Calculated properties

compound, symmetry, method, result
Ba4AsSe3, I4/mmm, r²SCAN+rVV10, mean atoms-in-molecules (AIM) basin volume for Ba 28.8 Å³; mean atoms-in-molecules (AIM) basin volume for As 45.1 Å³; mean atoms-in-molecules (AIM) basin volume for Se 43.5 Å³
Y2RuSn2, C2/m, r²SCAN, mean atoms-in-molecules (AIM) basin volume for Y 17.1 Å³; mean atoms-in-molecules (AIM) basin volume for Ru 26.3 Å³; mean atoms-in-molecules (AIM) basin volume for Sn 30.3 Å³
MnPt5Ge, P4/mmm, r²SCAN, mean atoms-in-molecules (AIM) basin volume for Mn 9.7 Å³; mean atoms-in-molecules (AIM) basin volume for Pt 17.8 Å³; mean atoms-in-molecules (AIM) basin volume for Ge 11.1 Å³
Cs4Bi2S5, Cm, r²SCAN+rVV10, mean atoms-in-molecules (AIM) basin volume for Cs 38.3 Å³; mean atoms-in-molecules (AIM) basin volume for Bi 34.4 Å³; mean atoms-in-molecules (AIM) basin volume for S 38.0 Å³
Hf2NiCu3, P4mm, r²SCAN, mean atoms-in-molecules (AIM) basin volume for Hf 13.7 Å³; mean atoms-in-molecules (AIM) basin volume for Ni 15.2 Å³; mean atoms-in-molecules (AIM) basin volume for Cu 15.0 Å³
Ba3MgIrO6, R-3c, r²SCAN, mean atoms-in-molecules (AIM) basin volume for Ba 22.6 Å³; mean atoms-in-molecules (AIM) basin volume for Mg 5.2 Å³; mean atoms-in-molecules (AIM) basin volume for Ir 12.1 Å³; mean atoms-in-molecules (AIM) basin volume for O 14.0 Å³
Ca2CmNbO6, Pc, r²SCAN, mean atoms-in-molecules (AIM) basin volume for Ca 11.6 Å³; average Bader volume of Cm 17.1 Å³; mean atoms-in-molecules (AIM) basin volume for Nb 8.8 Å³; mean atoms-in-molecules (AIM) basin volume for O 14.0 Å³
Cs2PaTe3O12, R-3m, r²SCAN, mean atoms-in-molecules (AIM) basin volume for Cs 37.5 Å³; mean atoms-in-molecules (AIM) basin volume for Pa 15.8 Å³; mean atoms-in-molecules (AIM) basin volume for Te 9.1 Å³; mean atoms-in-molecules (AIM) basin volume for O 15.2 Å³
Y3Ni4Ga4, Immm, r²SCAN, mean atoms-in-molecules (AIM) basin volume for Y 15.6 Å³; mean atoms-in-molecules (AIM) basin volume for Ni 18.3 Å³; mean atoms-in-molecules (AIM) basin volume for Ga 18.2 Å³
Cs2NpTa3O12, R-3m, r²SCAN, mean atoms-in-molecules (AIM) basin volume for Cs 37.9 Å³; mean atoms-in-molecules (AIM) basin volume for Np 13.1 Å³; mean atoms-in-molecules (AIM) basin volume for Ta 9.0 Å³; mean atoms-in-molecules (AIM) basin volume for O 15.2 Å³
YSc2Ni, Immm, r²SCAN, mean atoms-in-molecules (AIM) basin volume for Y 19.6 Å³; mean atoms-in-molecules (AIM) basin volume for Sc 17.2 Å³; mean atoms-in-molecules (AIM) basin volume for Ni 30.2 Å³
Ba2Pt7O18, P-1, r²SCAN, mean atoms-in-molecules (AIM) basin volume for Ba 21.6 Å³; mean atoms-in-molecules (AIM) basin volume for Pt 12.2 Å³; mean atoms-in-molecules (AIM) basin volume for O 11.1 Å³
CaLa4Ir, P2_1/m, r²SCAN, mean atoms-in-molecules (AIM) basin volume for Ca 27.9 Å³; mean atoms-in-molecules (AIM) basin volume for La 39.5 Å³; mean atoms-in-molecules (AIM) basin volume for Ir 33.6 Å³
MnGaGe, P4/nmm, r²SCAN, mean atoms-in-molecules (AIM) basin volume for Mn 12.1 Å³; mean atoms-in-molecules (AIM) basin volume for Ga 16.4 Å³; mean atoms-in-molecules (AIM) basin volume for Ge 20.1 Å³
ordered Ba0.5Ca0.5Mg3, Amm2, r²SCAN, mean atoms-in-molecules (AIM) basin volume for Ba 32.1 Å³; mean atoms-in-molecules (AIM) basin volume for Ca 18.4 Å³; mean atoms-in-molecules (AIM) basin volume for Mg 31.6 Å³
CsFePdF6, P312, r²SCAN+U, mean atoms-in-molecules (AIM) basin volume for Cs 37.3 Å³; mean atoms-in-molecules (AIM) basin volume for Fe 7.3 Å³; mean atoms-in-molecules (AIM) basin volume for Pd 15.8 Å³; mean atoms-in-molecules (AIM) basin volume for F 16.0 Å³